## Mg5NiRh4 (P4/mmm)
r²SCAN results
electronic DOS at the Fermi energy: 0.43 per eV per atom

## Sr2CeBiO6 (P21/c)
r²SCAN results
worst-axis ρ_0λ: 44.9 ×10⁻¹⁶ Ω m²

## orthorhombic Y2Ni5Ga4 (Fmmm, orthorhombic)
r²SCAN results
electronic DOS at the Fermi energy: 0.59 per eV per atom

## tetragonal SrPt2SnSb (P4/nmm, tetragonal)
r²SCAN results
worst-axis ρ_0λ: 23.2 ×10⁻¹⁶ Ω m²

## trigonal Ti4Ga2CO (P-3m1, trigonal)
r²SCAN results
volume: 13.2 Å³ per atom

## monoclinic Re4Si7 (Cm, monoclinic)
r²SCAN results
mean Bader charge on rhenium atoms: -0.74 e
mean Bader charge on silicon atoms: 0.42 e

## trigonal Ba6AuP (P-31c, trigonal)
r²SCAN results
N(E_F) with SOC: 0.44 per eV per atom

## orthorhombic Ca2RhZn2 (Immm, orthorhombic)
r²SCAN results
reflectivity (450 nm): 57 %
reflectivity (550 nm): 58 %
reflectivity (633 nm): 58 %
reflectivity (650 nm): 57 %